Q: What does PBEsol (partly with r2SCAN force constants) + T-matrix and Boltzmann transport give for a Si interstitial in zincblende aluminum phosphide [F4̄3m] (charge state +2, free-carrier scattering neglected) (remark: the same calculation in r2SCAN missed its lab check on dopants that give free carriers; the defect's scattering is probably a little low)?
A: The lattice thermal conductivity at 300 K for a defect concentration of 1 × 10¹⁷ cm⁻³ is 82.2 W/(m K), the phononic thermal conductivity at 300 K with 1 × 10¹⁸ defects per cubic centimeter is 78.8 W/(m K), the phononic thermal conductivity at 300 K with 1 × 10¹⁹ defects per cubic centimetre is 64.7 W/(m K), the lattice thermal conductivity at 300 K for a defect concentration of 1 × 10²⁰ cm⁻³ is 34.8 W/(m K) and the κ_ph (T = 300 K, n_def = 1 × 10²¹ cm⁻³) is 13.3 W/(m K).

Task: estimate the PBEsol (partly with r2SCAN force constants) + T-matrix and Boltzmann transport result for a Na interstitial in wurtzite aluminum nitride (charge state +1, free-carrier scattering neglected, defect concentration 1 × 10²⁰ cm⁻³, directionally averaged) (remark: the same calculation in r2SCAN missed its lab check on dopants that give free carriers; the defect's scattering is probably a little low).
Answer: LTC at 300 K with the defect modelled as massless and altering only the interatomic force constants 204 W/(m K)

Task: estimate the HSE06 (partly with r2SCAN force constants) + T-matrix and Boltzmann transport result for Pd substituting for Si in 3C-silicon carbide (charge state +2, free-carrier scattering neglected) (remark: the same calculation in r2SCAN missed its lab check on dopants that give free carriers; the defect's scattering is probably a little low; may not be converged in the phonon mesh; rough, as it's largely extrapolated to long waves; from a small supercell, whose images affect the defect strongly).
Answer: κ_ph (T = 300 K, n_def = 1 × 10²¹ cm⁻³) 69.3 W/(m K)

Task: estimate the PBEsol (partly with r2SCAN force constants) + Boltzmann transport (3- and 4-phonon and isotope scattering) result for wurtzite GaN [P63mc] (averaged over directions) (remark: only informally compared with measurements).
Answer: lattice thermal conductivity at 300 K with a boundary scattering length of 20 nm 20.6 W/(m K), lattice thermal conductivity at 300 K with a boundary scattering length of 100 nm 58.6 W/(m K) and lattice thermal conductivity at 300 K with a boundary scattering length of 1000 nm 138 W/(m K)

Q: What does HSE06 (partly with r2SCAN force constants) + T-matrix and Boltzmann transport give for Hf substituting for Ga in cubic gallium phosphide (defect charge +1, concentration 1e20 cm⁻³, carrier-phonon scattering not included) (remark: the same calculation in r2SCAN missed its lab check on dopants that give free carriers; the defect's scattering is probably a little low; from a small supercell, whose images affect the defect strongly)?
A: The lattice thermal conductivity at 300 K with defect scattering from force-constant changes only is 48.2 W/(m K).

Q: What does HSE06 (partly with r2SCAN force constants) + T-matrix and Boltzmann transport give for Ni on Mg's site in MgO [Fm-3m] (charge +2, no free-carrier scattering, 1e20 defects/cm³) (remark: the same calculation in r2SCAN missed its lab check on dopants that give free carriers)?
A: The lattice thermal conductivity κ_L at 300 K in the mass-only approximation for defect scattering is 47.5 W/(m K).

Q: What does PBEsol (partly with r2SCAN force constants) + T-matrix and Boltzmann transport give for F on O's site in α-Al2O3 [R-3c] (charge +1, no free-carrier scattering, 1e20 defects/cm³, averaged over directions) (remark: the same calculation in r2SCAN missed its lab check on dopants that give free carriers; the defect's scattering is probably a little low)?
A: The lattice thermal conductivity at 300 K with defect scattering from force-constant changes only is 34.3 W/(m K).

Task: estimate the r2SCAN + T-matrix and Boltzmann transport result for C on Al's site in zinc-blende AlAs [F-43m] (neutral, 1 unpaired electron, 1e20 defects/cm³) (remark: this method missed its lab check; leaves out scattering by the defect's spin or reorientation; the change in the bonds probably reaches beyond the atoms calculated).
Answer: lattice thermal conductivity at 300 K with a boundary scattering length of 20 nm 7.77 W/(m K), lattice thermal conductivity at 300 K with a boundary scattering length of 100 nm 18.3 W/(m K) and lattice thermal conductivity at 300 K with a boundary scattering length of 1000 nm 36.0 W/(m K)

Q: What does PBEsol (partly with r2SCAN force constants) + T-matrix and Boltzmann transport give for O substituting for P in cubic indium phosphide [F4̄3m] (charge 0, 1 unpaired e⁻, defect conc. 1E20/cm³) (remark: the same calculation in r2SCAN missed its lab check; leaves out scattering by the defect's spin or reorientation)?
A: The lattice thermal conductivity at 300 K with a boundary scattering length of 20 nm is 4.09 W/(m K), the lattice thermal conductivity at 300 K with a boundary scattering length of 100 nm is 9.79 W/(m K) and the lattice thermal conductivity at 300 K with a boundary scattering length of 1000 nm is 21.7 W/(m K).

Q: What does r2SCAN + T-matrix and Boltzmann transport give for Sc substituting for Zn in indium gallium zinc oxide (ZnInGaO₄) [R3m] (ordered structure, charge state +1, phonon-carrier scattering neglected, directionally averaged) (remark: this method missed its lab check on dopants that give free carriers; the defect's scattering is probably a little low; the real, disordered material conducts heat much less well)?
A: The lattice thermal conductivity at 300 K for a defect concentration of 1 × 10¹⁷ cm⁻³ is 24.8 W/(m K), the phononic thermal conductivity at 300 K with 1 × 10¹⁸ defects per cubic centimeter is 24.8 W/(m K), the phononic thermal conductivity at 300 K with 1 × 10¹⁹ defects per cubic centimetre is 24.6 W/(m K), the lattice thermal conductivity at 300 K for a defect concentration of 1 × 10²⁰ cm⁻³ is 23.6 W/(m K) and the κ_ph (T = 300 K, n_def = 1 × 10²¹ cm⁻³) is 19.0 W/(m K).

Q: What does PBEsol (partly with r2SCAN force constants) + T-matrix and Boltzmann transport give for a substitutional Br impurity in carbon (C) [Fd3̄m] (charge state +1, free-carrier scattering neglected) (remark: the same calculation in r2SCAN missed its lab check on dopants that give free carriers; from a small supercell, whose images affect the defect strongly; the force constants are rough)?
A: The lattice thermal conductivity at 300 K for a defect concentration of 1 × 10¹⁷ cm⁻³ is 2280 W/(m K), the phononic thermal conductivity at 300 K with 1 × 10¹⁸ defects per cubic centimeter is 2090 W/(m K), the phononic thermal conductivity at 300 K with 1 × 10¹⁹ defects per cubic centimetre is 1350 W/(m K) and the lattice thermal conductivity at 300 K for a defect concentration of 1 × 10²⁰ cm⁻³ is 435 W/(m K).

Q: What does PBEsol (partly with r2SCAN force constants) + T-matrix and Boltzmann transport give for a Fe interstitial in c-indium(III) oxide (q = +3, 5 unpaired spins, without phonon-carrier scattering) (remark: the same calculation in r2SCAN missed its lab check on dopants that give free carriers; the defect's scattering is probably a little low; leaves out scattering by the defect's spin or reorientation; rough, as it's largely extrapolated to long waves; rough, as an atom is too loosely held to be harmonic)?
A: The κ_ph (T = 300 K, n_def = 1 × 10²¹ cm⁻³) is 2.19 W/(m K).